Calculated properties

CrAgAl2 in P4/mmm; r2SCAN meta-GGA; enthalpy of formation -0.08 eV/atom
NbV3Cr4Al4 in P-3m1, #164; r2SCAN meta-GGA; enthalpy of formation -0.22 eV/atom
MnScTiO5 in Pbam, #55; r²SCAN+U; enthalpy of formation -3.04 eV/atom
SnGeS2 in P2_1, #4; r2SCAN meta-GGA; enthalpy of formation -0.33 eV/atom
Ti3CdC2 in R-3m; r2SCAN meta-GGA; enthalpy of formation -0.76 eV/atom
Sn4C in I4_1/a, #88; r2SCAN meta-GGA; enthalpy of formation 0.45 eV/atom
Y2MgCo5Ni4 in Cm; r2SCAN meta-GGA; enthalpy of formation -0.17 eV/atom
Ba2CuCoN2 in P2_1/c, #14; r2SCAN meta-GGA; enthalpy of formation -0.52 eV/atom
AlHfVO6 in Pna2_1, #33; r2SCAN meta-GGA; enthalpy of formation -3.15 eV/atom
U2Co3Al in R-3m, #166; r2SCAN meta-GGA; enthalpy of formation -0.18 eV/atom
MoFe3Al6Si2 in C222, #21; r2SCAN meta-GGA; enthalpy of formation -0.25 eV/atom
Ti3MoN5 in P-1, #2; r2SCAN meta-GGA; enthalpy of formation -1.45 eV/atom